{"compound": "Ca3Ge5", "space_group": "P-62m", "method": "DFT-r2SCAN", "bulk modulus B [GPa]": 46}
{"compound": "Sc3HfZn2", "space_group": "P4/mmm", "method": "DFT-r2SCAN", "bulk modulus B [GPa]": 82}
{"compound": "CaLa2B10O19", "space_group": "C2", "method": "DFT-r2SCAN", "bulk modulus B [GPa]": 116}
{"compound": "Ta2VFe3", "space_group": "P63/mmc", "method": "DFT-r2SCAN", "bulk modulus B [GPa]": 205}
{"compound": "SmAsTe", "space_group": "Pnma", "method": "r2SCAN+rVV10", "bulk modulus B [GPa]": 70}
{"compound": "ZnBeO2", "space_group": "I-42d", "method": "DFT-r2SCAN", "bulk modulus B [GPa]": 183}
{"compound": "CaMn3V4O12", "space_group": "C2/m", "method": "r2SCAN+U", "bulk modulus B [GPa]": 211}
{"compound": "La4IrGe3", "space_group": "Pmm2", "method": "DFT-r2SCAN", "bulk modulus B [GPa]": 71}
{"compound": "Ba2SrAg3", "space_group": "P4/mmm", "method": "DFT-r2SCAN", "bulk modulus B [GPa]": 27}
{"compound": "Ba2AuGa7", "space_group": "P-4m2", "method": "DFT-r2SCAN", "bulk modulus B [GPa]": 56}
{"compound": "MgIr3Ga2", "space_group": "P4/mmm", "method": "DFT-r2SCAN", "bulk modulus B [GPa]": 209}
{"compound": "TmNiC2", "space_group": "Amm2", "method": "DFT-r2SCAN", "bulk modulus B [GPa]": 177}